monoclinic ordered NbMo0.5W0.5Se4 [Pm, no. 6] was studied in r2SCAN+D3(BJ), where its cell volume per atom equals 21.1 Å^3/atom. an inverse trirutile O6V2W(001) slab (12.9 Å thick layer) was studied in HSE, where its ionization energy equals 4.12 eV.